DFT results

Within r2SCAN + dilute-defect thermodynamics, Ru2Si (Pnma) (0.2 at.% excess Si) (remark: this method missed its lab check on diffusion in compounds; a lower path may exist) is found to have an effective activation energy for diffusion along a via the Ru antisite-vacancy pair at 300 °C (formation + migration) of 8.70 eV, an effective activation energy for diffusion along a via the Si antisite-vacancy pair at 300 °C (formation + migration) of 2.32 eV, a total effective activation energy along a for diffusion by vacancy pairs (divacancies) at 300 °C, formation plus migration of 5.96 eV, an effective diffusion activation energy E_a at 300 °C, Ru self-interstitial mechanism, a direction, sum of formation and migration energies of 5.13 eV and an effective diffusion activation energy E_a at 300 °C, Si self-interstitial mechanism, a direction, sum of formation and migration energies of 3.28 eV.